r2SCAN meta-GGA gives NaCoTiSe3 (P21/m) an electron effective mass along b of 0.50 m₀, an electron eff. mass (2° off the (100) normal) of 1.2 m₀ and an electron mass 2° off the c-axis of 4.3 m₀. r2SCAN+rVV10 predicts that CsCdHSe2 (Cmme) has an electron effective mass along a of 0.24 m₀, an electron effective mass along b of 0.25 m₀ and a conduction-band effective mass along c of 0.26 m₀. r2SCAN+rVV10 gives C16H12Cl2O3 (Cc) a conduction-band effective mass along c of 4.1 m₀ and an electron effective mass along b of 25 m₀. r2SCAN+rVV10 predicts that La<sub>3</sub>CrSe<sub>6</sub> (Pnnm, No. 58) has a conduction-band effective mass along c of 0.37 m₀, an electron effective mass along b of 0.64 m₀ and an electron effective mass along a of 0.71 m₀. r2SCAN meta-GGA predicts that Si5O(PO4)6 (R-3) has an ab-plane effective electron mass of 0.54 m₀ and a conduction-band effective mass along c of 0.58 m₀. r2SCAN+rVV10 predicts that C<sub>12</sub>H<sub>17</sub>OP (P2<sub>1</sub>, No. 4) has an electron effective mass along a of 3.5 m₀ and an electron effective mass along b of 8.6 m₀. r2SCAN meta-GGA predicts that Sm2SeO6 (P21/c) has an electron effective mass along b of 0.71 m₀, an electron mass 9° off the c-axis of 1.1 m₀ and an electron eff. mass (9° off the (100) normal) of 2.0 m₀. r2SCAN+rVV10 predicts that Cu<sub>2</sub>Ga<sub>2</sub>Te<sub>3</sub>Se (C2, No. 5) has an electron effective mass at 19° from the a axis of 0.084 m₀, an electron effective mass along b of 0.097 m₀ and an electron m* at 19° relative to the a–b plane normal of 0.10 m₀.